Within GGA-PBEsol, intermetallic FeTi2Ga2 [P4/mbm] ((001) biaxial strain, ε∥ = +3%, ε⊥ = 0) is found to have a density of states within about 0.2 eV of the Fermi energy of 0.706 states/eV per atom, a spin polarisation near the Fermi level of 1.31 %, a highest spin moment of any atom of 1.938 μB and a mean biaxial stress (tension positive) of 8.026 GPa.

Ti3TaTl2C2 (titanium tantalum thallium carbide) [P3m1] (under an applied pressure of 3 GPa) was studied in r2SCAN+SOC, where its density of states within about 0.2 eV of the Fermi energy equals 0.329 states/eV per atom.

intermetallic SrNiGa6 [P4/mmm] (using the CaNiGa6 cell parameters) was studied in HSE, where its density of states within about 0.2 eV of the Fermi energy equals 0.239 states/eV per atom, its GH equals 43.90 GPa, its VRH-averaged elastic modulus E equals 112.2 GPa, its elastic tensor component C11 equals 156.3 GPa, its elastic tensor component C12 equals 34.05 GPa and its elastic tensor component C13 equals 55.75 GPa.

CaPdGa2Ge (calcium palladium gallium germanide) [I4mm] was studied in HSE, where its density of states within about 0.2 eV of the Fermi energy equals 0.219 states/eV per atom.

intermetallic Ti4Al3 [P6/mmm] (uniaxial strain ∥ [11-20]: +2%) was studied in GGA-PBEsol, where its density of states within about 0.2 eV of the Fermi energy equals 0.607 states/eV per atom, its E_strained − E_unstrained equals 4.708 meV/atom and its σ (uniaxial, tension positive) equals 4.601 GPa.

Within OFR2, intermetallic KHg4Bi3 [P4/mmm] (-1.5% biaxial strain parallel to (001)) (remark: doubtful) is found to have a density of states within about 0.2 eV of the Fermi energy of 0.411 states/eV per atom.

Within MS2, InB4NP4 [R3m] (using the GaB4NP4 cell parameters) is found to have a density of states within about 0.2 eV of the Fermi energy of 0.223 states/eV per atom.

CaPdSi2Ge [I4mm] (using the CaPdGa2Ge cell parameters) was studied in GAM, where its density of states within about 0.2 eV of the Fermi energy equals 0.291 states/eV per atom.

Within vdW-DF2, Au2CuTiTe4 (gold copper titanium telluride) [I-42m] is found to have a density of states within about 0.2 eV of the Fermi energy of 0.711 states/eV per atom.

Sn3MgS4 (tin magnesium sulfide) [Pm-3m] was studied in LDA+SOC, where its density of states within about 0.2 eV of the Fermi energy equals 0.086 states/eV per atom.

Ge2Si5C [P3m1] (under an applied pressure of 12 GPa) was studied in r²SCAN, where its density of states within about 0.2 eV of the Fermi energy equals 0.100 states/eV per atom.

intermetallic VAu3 [Pm-3m] was studied in SOGGA, where its density of states within about 0.2 eV of the Fermi energy equals 0.890 states/eV per atom, its mean magnitude of the group velocity on the Fermi surface equals 2.834 10⁵ m/s, its spin polarisation near the Fermi level equals 38.76 % and its highest spin moment of any atom equals 2.458 μB.

InB3NP3 [Pm] was studied in GFN1-xTB (tight binding), where its density of states within about 0.2 eV of the Fermi energy equals 0.144 states/eV per atom.

Within BEEF-vdW, RbKSc2P2O [I4mm] is found to have a density of states within about 0.2 eV of the Fermi energy of 0.159 states/eV per atom.

CoInRu4 [Pm] was studied in r²SCAN, where its density of states within about 0.2 eV of the Fermi energy equals 1.034 states/eV per atom, its spin polarisation near the Fermi level equals -5.10 % and its highest spin moment of any atom equals 1.681 μB.

Within vdW-DF-cx, PdCu2F5 (palladium copper fluoride) [C2/m] (remark: doubtful: the average over energy may be far from the value at the Fermi level itself, and can even change the other way) is found to have a density of states within about 0.2 eV of the Fermi energy of 0.413 states/eV per atom.

Within r2SCAN-L, intermetallic TaRh [P21/m] is found to have a density of states within about 0.2 eV of the Fermi energy of 0.657 states/eV per atom and a mean magnitude of the group velocity on the Fermi surface of 4.702 10⁵ m/s.

Within GGA-PBEsol, intermetallic Ta7W [Cmmm] (uniaxial strain ∥ [100]: +2%) is found to have a density of states within about 0.2 eV of the Fermi energy of 1.183 states/eV per atom, an E_strained − E_unstrained of 3.636 meV/atom and a σ (uniaxial, tension positive) of 3.355 GPa.

HfFeAs (hafnium iron arsenide) [P-62m] (using the NbFeAs cell parameters) was studied in GGA-PBEsol, where its density of states within about 0.2 eV of the Fermi energy equals 0.699 states/eV per atom, its GH equals 116.6 GPa, its VRH-averaged elastic modulus E equals 303.2 GPa, its elastic tensor component C11 equals 379.9 GPa, its elastic tensor component C12 equals 166.5 GPa and its elastic tensor component C13 equals 200.2 GPa.

Within vdW-DF2, Ta4VW [C2/m] is found to have a density of states within about 0.2 eV of the Fermi energy of 1.252 states/eV per atom.

intermetallic Ag3Pd5 [Imm2] was studied in vdW-DF3-opt2, where its density of states within about 0.2 eV of the Fermi energy equals 0.911 states/eV per atom.

titanium monosulphide [P-6m2] ((11-20) biaxial strain, ε∥ = +2.4%, ε⊥ = 0) was studied in DFT-LDA, where its density of states within about 0.2 eV of the Fermi energy equals 0.220 states/eV per atom and its mean magnitude of the group velocity on the Fermi surface equals 1.961 10⁵ m/s.

epsilon-dititanium nitride (uniaxial strain ∥ [001]: -3%) was studied in vdW-DF-cx, where its density of states within about 0.2 eV of the Fermi energy equals 0.475 states/eV per atom.

Within WC, intermetallic TaPd2Cu [I4/mmm] is found to have a density of states within about 0.2 eV of the Fermi energy of 0.505 states/eV per atom and a mean magnitude of the group velocity on the Fermi surface of 2.814 10⁵ m/s.

Within DFT-LDA, Zr4PtCu [I422] (+2% biaxial strain in the (100) plane) is found to have a density of states within about 0.2 eV of the Fermi energy of 1.143 states/eV per atom.

SrCuO2 [Cmcm] (+3.38% shear strain between [001] and [100]) was studied in MS1, where its density of states within about 0.2 eV of the Fermi energy equals 0.166 states/eV per atom.

Within GGA-PBEsol, BaLaSn2O6 [P4/mmm] (remark: doubtful) is found to have a density of states within about 0.2 eV of the Fermi energy of 0.330 states/eV per atom.

GeRhF6 [R-3] was studied in DFT-LDA, where its density of states within about 0.2 eV of the Fermi energy equals 0.460 states/eV per atom, its spin polarisation near the Fermi level equals 97.79 % and its highest spin moment of any atom equals 0.769 μB.

Ti2MoSi2 (titanium molybdenum silicide) [P4/mbm] was studied in M11-L, where its density of states within about 0.2 eV of the Fermi energy equals 0.413 states/eV per atom.

epsilon-Ag3Sn [Pmmn] (under +1.5% shear between [010] and [001]) was studied in r2SCAN+D3(BJ)-ATM, where its density of states within about 0.2 eV of the Fermi energy equals 0.267 states/eV per atom, its E_strained − E_unstrained equals 0.361 meV/atom and its τ equals 0.421 GPa.

Within GGA-PBEsol, NbZrVS6 (niobium zirconium vanadium sulfide) [P3m1] is found to have a density of states within about 0.2 eV of the Fermi energy of 0.430 states/eV per atom, a spin polarisation near the Fermi level of 34.51 % and a highest spin moment of any atom of 1.335 μB.

TaZr4W5 [P4/mmm] was studied in GGA-PBEsol, where its density of states within about 0.2 eV of the Fermi energy equals 1.375 states/eV per atom, its GH equals 46.23 GPa, its VRH-averaged elastic modulus E equals 128.2 GPa, its elastic tensor component C11 equals 250.1 GPa, its elastic tensor component C12 equals 166.9 GPa and its elastic tensor component C13 equals 152.0 GPa.